Computed values

formula; space group; case; functional; remark; result
Pb5SnS3Se3; Pmm2; P substituting for S (site 1 of 3), 1 in 12; r²SCAN+rVV10; -; computed gap between filled and empty levels 0.000 eV
rhombohedral Co-Pd-Ni compound CoPdNi₅; R3m; (11-20) surface, 5.0 Å thick film; PET-OMat-S (machine-learned potential); -; surface energy 2.1 J/m2
Ti2Mo; I4/mmm; (001) surface, 4.7 Å film; TM; doubtful: it includes the strain energy of another functional's geometry; surface energy 1.8 J/m2
cubic Cu-Sn compound CuSn₂; Fm-3m; antimony replacing tin, 1-in-16 replacement; DFT-PBEsol; -; "lattice constant a 6.400 Å; mean distance from the doped site to its 4 nearest neighbours 2.764 Å; change in volume per atom 0.177 %"
Ni3Sn-type Ti₃In; -; lead replacing titanium, 1-in-18 replacement; DFT-PBEsol; -; substitution energy 0.8 eV
monoclinic HfSnS₄ (hafnium tin sulfide); C2/m; antimony replacing tin, 1-in-6 replacement; r²SCAN+D3(BJ); -; "computed widest gap near the Fermi level 0.207 eV; computed gap between filled and empty levels 0.000 eV"
triclinic vanadium dioxide (VO₂); P-1; (100) surface, 4.6 Å thick film; DFT-HSE06; -; ionization potential 6.4 eV
Zr3Ag5; -; (110) film, about 7 Å thick, with Zn for the outermost Ag; DFT-PBEsol; -; density of states within about 0.2 eV of the Fermi level 0.841 states/eV per atom
orthorhombic La₂Ni₉Si (lanthanum nickel silicide); Cmmm; neutral lanthanum vacancy defect, pure-element reservoirs, 36-atom supercell; DFT-r2SCAN; -; formation energy 4.6 eV
D022 tantalum trialuminide; -; silver replacing aluminum (site 1 of 2), 1-in-27 replacement; r²SCAN+rVV10; -; substitution energy 1.4 eV
BaIrPtGa2; P4/nmm; -; r²SCAN+SOC; -; density of states within about 0.2 eV of the Fermi level 0.447 states/eV per atom
Ti5Mo; Cmmm; -; HISS; -; computed band gap 0.0 eV
triclinic ordered Cu₂ZnGeS₂Te₀.₅Se₁.₅; P1; -; PET-OMAD-S (machine-learned potential); -; "shear modulus (Hill average) 28.66 GPa; Young's modulus (Hill average) 75.74 GPa; highest zone-centre vibration of the computed cell 352.2 cm⁻¹; energy of mixing from Cu2ZnGeS2Te2 and Cu2ZnGeS2Se2 in the C2 structure 5.505 meV/atom; Poisson's ratio (Hill average) 0.322; longitudinal speed of sound in a polycrystal 4.559 km/s"
hexagonal Mg-Ga compound MgGa; P-6m2; (11-20) surface, 9.5 Å thick film; vdW-DF2; doubtful: it includes the strain energy of another functional's geometry; surface energy 0.5 J/m2
tetragonal Cu₂InO₄ (copper indium oxide); I4₁/a; neutral indium antisite on the copper site, supercell of 28 atoms; DFT-r2SCAN; -; "density of states within about 0.4 eV of the Fermi level 0.211 states/eV per atom; spin polarisation near the Fermi level 80.80 %; net spin moment of the cell 4 μB; largest spin moment on one atom 0.518 μB"
trigonal Nb₂MoAl₃N₆ (niobium molybdenum aluminum nitride); P3m1; neutral aluminum vacancy defect (site 3 of 3), pure-element reservoirs, 48-atom supercell; DFT-HSE06; doubtful: it includes the strain energy of another functional's geometry; formation energy 6.2 eV